First-principles data

Formula & Space group & System & Functional & Remark & Result \\
\hline
Ca₄H₆BrCl & No. 12 & - & hybrid DFT (HSE06) & - & calculated VBM–CBM gap 2.6 eV \\
PtNi3Cu3Al & R3m & - & DFT (PBEsol) & - & V/N 12 Å³ per atom \\
Ac₂SH₄ & No. 166 & - & DFT (PBEsol) & - & calculated smallest valence-to-conduction band gap at the same k-point 2.383 eV \\
Sc₄AuNi₂Zn & No. 166 & - & SevenNet-0 (machine-learned potential) & - & softest optical mode frequency at q = 0 (negative if unstable) 18.94 1/cm \\
Ga₄Se₃S & No. 8 & +2.25% shear, axes [010] and [100] & r2SCAN+D3(BJ) & doubtful & electron band mass 0.39 m_e \\
LaAgSeTe & R-3m & - & DFT (r2SCAN) & - & electron band mass 0.50 m_e \\
Li₂YScTe₄ & No. 10 & - & DFT (LDA) & - & reciprocal of the direction-averaged inverse hole effective mass 0.289 m_e; polycrystalline shear modulus in the Voigt-Reuss-Hill approximation 26.37 GPa; Young's modulus (Voigt–Reuss–Hill average) 65.62 GPa; polycrystalline Poisson's ratio ν (Hill average) 0.244; polycrystalline longitudinal elastic wave velocity vl 3.802 km s⁻¹ \\
Ba2ZnAl & Imm2 & - & HSE12s+SOC & - & Fermi-surface average of vF 3.939 10⁵ m/s \\